Computed values

Within r²SCAN with independent particles and HSE06's gap, where absorption reaches 1 per μm, GaAl3Te6 in #6 (gap: HSE06, wavelength: 589, thickness: 500) (remark: by direct transitions alone, 0.32 eV above the indirect gap) is found to have a photon energy at which absorption reaches 1 per μm of 1.64 eV.
Within r²SCAN+rVV10 with independent particles and HSE06's gap, where absorption reaches 1 per μm, Na2BaNb4O8 in #194 (remark: by direct transitions alone, 0.52 eV above the indirect gap) is found to have a photon energy at which absorption reaches 1 per μm of 2.11 eV.
Within r²SCAN+rVV10 with independent particles and HSE06's gap, where absorption reaches 1 per μm, Na2Cu2SeS in #187 is found to have a photon energy at which absorption reaches 1 per μm of 1.23 eV.
Within r²SCAN+rVV10 with independent particles and HSE06's gap, where absorption reaches 1 per μm, In2SnSe3 in P3m1 is found to have a photon energy at which absorption reaches 1 per μm of 0.86 eV.
Within r²SCAN with independent particles and HSE06's gap, where absorption reaches 1 per μm, β-MgMoO4 (remark: by direct transitions alone, 0.16 eV above the indirect gap) is found to have a photon energy at which absorption reaches 1 per μm of 5.36 eV.
Within r²SCAN+U with independent particles and r²SCAN+U's gap, where absorption reaches 1 per μm, MgTi2O4 in #76 (gap: own, wavelength: 589, thickness: 30) is found to have a photon energy at which absorption reaches 1 per μm of 1.47 eV.
Within r²SCAN with independent particles and HSE06's gap, where absorption reaches 1 per μm, ZnGa4Se5 in P-3m1 (remark: 0.30 eV above the gap) is found to have a photon energy at which absorption reaches 1 per μm of 1.87 eV.
CuNb2HS4 in #51 was studied in r²SCAN with independent particles and HSE06's gap, where absorption reaches 1 per μm (remark: by direct transitions alone, 0.80 eV above the indirect gap), where its photon energy at which absorption reaches 1 per μm equals 1.79 eV.
Within an independent-particle absorption spectrum (r²SCAN+rVV10, shifted to HSE06's gap), TlGaTe2 in #140 (remark: 0.46 eV above the gap) is found to have a photon energy at which absorption reaches 1 per μm of 1.37 eV.
Within r²SCAN+U+rVV10 with independent particles and HSE06's gap, where absorption reaches 1 per μm, DyCuO3 in #62 (gap: HSE06, wavelength: 589, thickness: 30) (remark: by direct transitions alone, 0.22 eV above the indirect gap) is found to have a photon energy at which absorption reaches 1 per μm of 2.46 eV.
CaMnO3 in #63 was studied in r²SCAN+U with independent particles and r²SCAN+U's gap, where absorption reaches 1 per μm (remark: 0.45 eV above the gap), where its photon energy at which absorption reaches 1 per μm equals 1.94 eV.
Within r²SCAN+rVV10 with independent particles and HSE06's gap, where absorption reaches 1 per μm, Mg2TeS in #160 (remark: 1.07 eV above the gap) is found to have a photon energy at which absorption reaches 1 per μm of 3.42 eV.